r²SCAN+rVV10 gives pseudomorphic Ni on bare WC(0001), ending in W (3 monolayers) a work function, φ of 4.23 eV, a shortest bond from the contact layer to a substrate W atom of 2.57 Å, a first-layer Bader charge per atom of -0.27 e, a magnitude of the Hirshfeld spin population N↑ − N↓ per atom in the top layer of 1.05 μB and a d-band centre of the outermost atomic layer, referenced to the Fermi energy of -1.80 eV.
r²SCAN+rVV10 predicts that H-adsorbed Ni(100) (θ = 4.2 H/nm², initially adsorbate-free surface) (0.96 nm² slab cell) (remark: a rebuilt layer, which a real surface needn't reach; this method missed its lab check on level shifts) has an E$_{vac}$ − E$_{F}$ of 4.89 eV and a work function shift with respect to the unmodified surface of -0.17 eV.
rev-vdW-DF2 gives C adlayer on the Si-terminated Mo$_{5}$Si$_{3}$(110) surface (slab cell with a surface area of 1.01 nm²) (remark: lies above a mixture of thinner and denser layers in rev-vdW-DF2) a work function at an adsorbate density of 4.0 nm⁻² of 5.19 eV and a Δq$_{Bader}$ per adsorbate (mean, negative for electron gain) at 4.0 nm⁻² of -1.55 e.
rev-vdW-DF2 gives HCOO on Pt(111) (slab cell with a surface area of 1.29 nm²) a work function at an adsorbate density of 0.8 nm⁻² of 5.59 eV, a Δq$_{Bader}$ per adsorbate (mean, negative for electron gain) at 0.8 nm⁻² of -0.42 e, a work function at an adsorbate density of 2.3 nm⁻² of 5.07 eV, a Δq$_{Bader}$ per adsorbate (mean, negative for electron gain) at 2.3 nm⁻² of -0.43 e, a work function at an adsorbate density of 3.9 nm⁻² of 4.61 eV and a Δq$_{Bader}$ per adsorbate (mean, negative for electron gain) at 3.9 nm⁻² of -0.43 e.
rev-vdW-DF2 predicts that (CH$_{3}$)$_{3}$CN on Mo(110) (slab cell with a surface area of 1.12 nm²) has a work function at an adsorbate density of 3.6 nm⁻² of 3.25 eV and a Δq$_{Bader}$ per adsorbate (mean, negative for electron gain) at 3.6 nm⁻² of -0.97 e.
r2SCAN gives a freestanding [110]-oriented nanowire, 0.42 nm in diameter, of Co1 Si1 (space group P2$_{1}$3) (8-atom Co$_{4}$Si$_{4}$ repeat unit) (remark: this method missed its lab check on elements' work functions; partly reconstructed from the ideal cut; magnetic here, unlike the bulk, perhaps spuriously; counted from a Fermi level inside its gap) an electron work function of 4.50 eV.
rev-vdW-DF2//r²SCAN+rVV10 gives initially clean NiSi(010) (Pnma setting, b the shortest axis) after adsorption of 10.6 Cl/nm² (1.13 nm² slab cell) (remark: a rebuilt layer, which a real surface needn't reach; the starting surface has a lower form) an E$_{vac}$ − E$_{F}$ of 5.47 eV and a work function shift with respect to the unmodified surface of 0.60 eV.
PBEsol on rescaled r²SCAN geometries gives a free-standing (001) slab, 1.71 nm thick, of P1 Ta1 (space group I4$_{1}$md) (thickness: 12 atomic layers, surfaces: nonequivalent, top termination: Ta) (remark: this method missed its lab check on elements' work functions) a (Φ$_{top}$ + Φ$_{bottom}$)/2 of 4.93 eV.